Simulation summary

| compound | symmetry | system | method | remark | A_iso(¹⁷⁷Hf) [MHz] | ¹⁷⁷Hf anisotropic hyperfine parameter b (A∥ = a + 2b) [MHz] |
|---|---|---|---|---|---|---|
| monoclinic HfO2 | P21/c | S on O's site next to a vacancy of O, charge -1, spin 1/2, on the O site with 3 Hf at a mean 2.08 Å and the O site with 3 Hf at a mean 2.08 Å, about C1 symmetry, nucleus: Hf with 6 O at 2.03 to 2.30 Å and 1 S at 3.32 Å, 3.87 Å from the atom with the most spin | HSE06 hybrid DFT | hardly checked against measurements for such a metal; this charge is never the stable one; the orbital term is left out, and may be large; the isotropic part lacks core polarization | -28.5 | -1.12 |